At the LAK on r2SCAN geometries level, an O atom (neighbours Ga at 1.81 Å (which has 4 O), In at 2.17 Å (5 O), In at 2.21 Å (6 O); 3.6 Å from the defect) at an O vacancy with one H 4.1 Å away (charge 0; as H on metal; the missing O was bonded to 2 In, 1 Ga and 1 Zn; the metals nearest to the vacant site are In at 1.9 Å, In at 2.1 Å, Zn at 2.2 Å, Ga at 3.3 Å and Ga at 3.4 Å) in amorphous InGaZnO₄ (a-InGaZnO₄) (remark: a learned potential made the glass; it may ionize in a larger cell; this form is never the stable one in HSE06) shows a s-projected atomic spin population (PAW sphere) of 0.007 electrons and a np↑ − np↓ within the atomic PAW sphere of 0.058 electrons.